With BEEF-vdW on rescaled rev-vdW-DF2 geometries, we obtain for migration of the S atom from a deeper site toward the Si-terminated (111) surface of CoSi2 (2.0 S atoms/nm², from its most stable site up to 2.58 Å deep to that on the surface) (remark: not checked against measurements; the thin clean slab is slightly more stable with its upper planes slid; metastable, as a structure with a displaced host atom lies over 1 eV lower; a lower route may have been missed; the saddle leads to a state with a displaced host atom; not the effective barrier, as the route passes a lower minimum that would trap the atom) a transition-state energy relative to the initial state, excluding zero-point energy of 0.09 eV.
With r2SCAN+rVV10//rev-vdW-DF2, we obtain for SiH2CH3(ads) on NiSi2(111) (Si-term., 5.2 CH2CHCH2/nm² preadsorbed) (1.15 nm² cell) (remark: the same calculation in rev-vdW-DF2 missed its lab check on clean surfaces; the surface itself rearranges; the layer has a lower arrangement that the search missed; the search may have missed a lower arrangement of the layer) a formation energy relative to CH4(g), SiH4(g) and H2(g) of -0.04 eV and an adsorption energy relative to that on the clean surface (positive = destabilized) of 0.54 eV.
Calculations on B trapped at a vacancy of Au in AuAl2 [Fm-3m] (B next to 8 Al, including the vacancy's formation, B taken from α-rhombohedral B, removed Au referred to the pure element) with r2SCAN (remark: not checked against measurements) yield an energy of solution ΔE_sol (ZPE not included) of 2.02 eV.
Calculations on a surface Ni atom (bonded to H and 9 Ni, and to N of the adsorbate; 0.2 Å above the adsorbate-free surface's top heavy atom) beside the adsorbed product of the step NH3 → NH2* + H* (NH3 dissociates at a bond to H) on bare Ni(111) (coverage 1.20 per nm²) with PBEsol ΔSCF on r2SCAN+rVV10 geometries (remark: the product may have lower forms; about the mean of a spin-split line) yield a Ni 2p3/2 binding energy shift relative to the substrate peak of 0.14 eV.
Calculations on selenium-doped 2H-MoS2 (P63/mmc) at a doping level of 7.7×10²⁰ atoms/cm³ (2.08% S-site substitution) (bulk layered crystal, periodic array of neutral dopants, at the undoped r2SCAN+rVV10 lattice, no spin-orbit coupling) with LAK on r2SCAN+rVV10 geometries (remark: not checked against measurements) yield a CB group velocity divided by that of the pristine host, corrected for supercell folding and taken at the level one electron per impurity atom would reach of 1.03, a spectral weight of the unfolded conduction band at the level corresponding to one electron per dopant of 99 %, a relative Se weight in conduction-band states at the one-electron-per-dopant filling level of 0.7 % and a contribution of the replaced host atom to the conduction band before doping, at the Fermi level for one electron per dopant of 0.6 %.
Calculations on a Zn atom (bonded to 4 O at 1.85 to 2.06 Å) in a-Ga-Zn-O (cation ratio Ga:Zn = 2:1) (defect-free, quenched sample 3) with r2SCAN with semicore states (remark: such values missed their lab check; a learned potential made the glass) yield a ⁶⁷Zn quadrupolar coupling constant C_Q of -32.1 MHz.
With r2SCAN molecular dynamics, we obtain for the recoil ejection of SiF from the surface of initially bare β-Si3N4(10-10), then modified (added HF: 0.8 per nm²) (kick along the outward normal to the group SiF as a whole, which has 3 Si-N bonds to the surface and whose Si lies 1.58 Å below the highest atom, 1.32 nm² cell at 0 K, one trajectory after a recoil of 15.37 eV) a rise in potential energy 6.87 fs into the simulation of 2.39 eV, a rise in potential energy 14.23 fs into the simulation of 6.38 eV, a rise in potential energy 24.31 fs into the simulation of 9.15 eV, a rise in potential energy 37.81 fs into the simulation of 10.60 eV, a rise in potential energy 52.81 fs into the simulation of 10.88 eV and a rise in potential energy 72.31 fs into the simulation of 11.56 eV.
With ωB97M-V/C-PCM//B3LYP-D4, we obtain for the aqueous cleavage of the Si-N bond of Si(OPO(OH)2)(OH)2-NHSiH3 (a cluster model of nitride in phosphoric acid) by HF with HCl (3 further explicit waters, etchant at 1 mol/L, its parts already together, associative path) (remark: this method missed its lab check; the change with temperature is unreliable; ωB97M-V's Si-N barriers are far below those from measured etch rates) a log10 k (Eyring, per bond, k in s⁻¹, 80 °C, 1 M preassociated etchant) of 10.0.
With PBEsol on r2SCAN geometries, we obtain for Nb diffusion via vacancies in Ti3SiC2 [No. 194] (on Si's site, paired with a vacancy of Si) (remark: not checked against measurements) a binding energy of the solute–vacancy pair (positive values mean binding) of -0.02 eV.
With PBEsol ΔSCF on r2SCAN geometries, we obtain for a defect pair of the Li interstitial and C at the As position in ZB GaAs (charge 0, atom: C with 4 Ga at 2.08 to 2.10 Å and 1 Li at 2.21 Å, part of the defect) (remark: such values missed their lab check; one k-point can split like atoms by about 0.3 eV) a ΔEB(C 1s) relative to C_As (q = -1) of 0.44 eV.
With rev-vdW-DF2, we obtain for the surface reaction Si3H8* → SiH3SiH2SiH2* + H* on silicon-terminated tetragonal MoSi2(112) precovered with 1.8 C6H6/nm² (1.65 nm² cell) (remark: not checked against measurements; an adsorbed state may be short-lived) a surface reaction energy ΔE, each adsorbate in its own cell of -0.68 eV.
With HSE06, we obtain for a defect pair of Ge at the La position and Al at the La position in A-type La2O3 (charge 0, spin 1/2, about C1 symmetry, nucleus: O with 1 Ge at 1.80 Å and 3 La at 2.55 to 2.71 Å, 1.8 Å from the atom with the most spin, mean of 2 alike) (remark: this charge is never the stable one) a p-orbital spin population in the atom's PAW sphere of 0.084 electrons.